VO₃ (vanadium oxide) (C2/m), substitutional nitrogen impurity at the oxygen site (N_O) (site 4 of 6), 1 in 24
functional: rVV10
remark: doubtful
net spin moment of the cell: 3 μB

Br₃Hg₂Te (P2₁/c), neutral lithium interstitial (Liᵢ), 24-atom cell
functional: rVV10
net spin moment of the cell: 1 μB
largest spin moment on one atom: 0.277 μB

intermetallic TaRuFeAl (F4̄3m), neutral iron vacancy defect (VFe), 32-atom cell
functional: r2SCAN
remark: doubtful: the moment doesn't fit the electron count, so bands are partly filled on this k-mesh
net spin moment of the cell: 1.629 μB
largest spin moment on one atom: 0.937 μB

In3Si3PTe8 (P1), middle pair
functional: rMS-RPBEl
remark: doubtful: the moment doesn't fit the electron count, so bands are partly filled on this k-mesh
net spin moment of the cell: 0.738 μB
largest spin moment on one atom: 0.050 μB

HfSn2SiO8 (I-4m2), Al substituting for Si, 1 in 4
functional: r2SCAN
net spin moment of the cell: 1 μB
largest spin moment on one atom: 0.159 μB

stannite Cu₂SiTe₄Zn (I4̄2m), substitutional vanadium impurity at the silicon site, 1 in 4
functional: r2SCAN+rVV10
remark: doubtful: the moment doesn't fit the electron count, so bands are partly filled on this k-mesh
net spin moment of the cell: 1.755 μB
largest spin moment on one atom: 2.008 μB

Bi₂Cl₂MgMnS₄ (C2/m), neutral chlorine self-interstitial (Clᵢ), 30-atom cell
functional: BEEF-vdW
remark: not the ground state
net spin moment of the cell: 14 μB
largest spin moment on one atom: 4.298 μB

Rb₉BaCu₂Sb₄ (rubidium barium copper antimonide) (Cm), close pair
functional: LDA
remark: doubtful
net spin moment of the cell: 0.000 μB

CuPN2 (I-42d), Pd substituting for Cu, 1 in 16
functional: r2SCAN
net spin moment of the cell: 1 μB
largest spin moment on one atom: 0.580 μB

titanium dibromide (TiBr₂), substitutional vanadium impurity at the titanium site in a sheet, 25% V
functional: LDA
remark: doubtful: the cells may be in different spin or electronic states, so their differences needn't come from the stated change
net spin moment of the cell: 2.998 μB
largest spin moment on one atom: 2.009 μB

sodium hydrogen difluoride (NaHF₂) (Pnnm), neutral hydrogen vacancy defect (VH), 32-atom cell
functional: LDA
net spin moment of the cell: 1 μB
largest spin moment on one atom: 0.443 μB

cubic BZO (Pm3̄m), substitutional lanthanum impurity at the zirconium site (LaZr), 1 in 8
functional: PBEsol
net spin moment of the cell: 0.998 μB
largest spin moment on one atom: 0.117 μB

La2Y2Lu2O9 (P-3m1), Zr substituting for Y, 1 in 6
functional: PBEsol
net spin moment of the cell: 1 μB
largest spin moment on one atom: 0.064 μB

Ga8PAs4Sb3 (Cm), neutral Sb-on-Ga antisite (site 5 of 8), 32-atom cell
functional: PBEsol
remark: doubtful
net spin moment of the cell: 0.203 μB
largest spin moment on one atom: 0.042 μB

BaSnF6 (Fm-3m), neutral Ba vacancy, 32-atom cell
functional: AM05
net spin moment of the cell: 2 μB
largest spin moment on one atom: 0.242 μB

CuRhF₆ (copper rhodium fluoride) (R3̄), substitutional bismuth impurity at the rhodium site (BiRh), 1 in 4
functional: rSCAN
net spin moment of the cell: 8 μB
largest spin moment on one atom: 0.932 μB

tantala (Ta₂O₅) (Cmmm), substitutional gadolinium impurity at the tantalum site (GdTa), 1 in 12
functional: PBEsol
net spin moment of the cell: 5.002 μB
largest spin moment on one atom: 6.643 μB

post-perovskite MgGeO3 (Cmcm), Au substituting for Ge, 1 in 6
functional: r2SCAN+rVV10
net spin moment of the cell: 1 μB
largest spin moment on one atom: 0.392 μB

RbCa₂Cl₅ (rubidium calcium chloride) (Immm), neutral copper interstitial (Cuᵢ), 32-atom cell
functional: AM05
net spin moment of the cell: 1 μB
largest spin moment on one atom: 0.251 μB

InSe3 (P1), Bi substituting for Se (site 6 of 6), 2.78% Bi
functional: LDA
net spin moment of the cell: 1 μB
largest spin moment on one atom: 0.292 μB

Cs3Li3As2 (R-3m), Pb substituting for Li, 1 in 12
functional: TASK
net spin moment of the cell: 1.002 μB
largest spin moment on one atom: 0.234 μB

FrCu₃S₂ (francium copper sulfide) (P3̄m1), neutral lithium interstitial (Liᵢ), 36-atom cell
functional: r2SCAN
remark: doubtful
net spin moment of the cell: 0.399 μB
largest spin moment on one atom: 0.006 μB

rubidium tetrachloroaurate (RbAuCl₄) (C2/c), substitutional selenium impurity at the chlorine site (SeCl) (4-fold site), 1 in 24
functional: PBEsol
net spin moment of the cell: 1 μB
largest spin moment on one atom: 0.501 μB

InCrO2 (R-3m), Co substituting for Cr, 1 in 7
functional: r2SCAN
remark: doubtful: the moment doesn't fit the electron count, so bands are partly filled on this k-mesh
net spin moment of the cell: 21.51 μB
largest spin moment on one atom: 2.956 μB